compound	space group	method	formation energy [eV per atom]
SmTh3N4	Pm-3m	r2SCAN	-1.7
NaNb2O4(AsO4)	P21/c	r2SCAN	-2.4
TlUF6	Fm-3m	r²SCAN+rVV10	-3.3
YZn2FeTi2(PO4)6	R3	r²SCAN+U	-2.6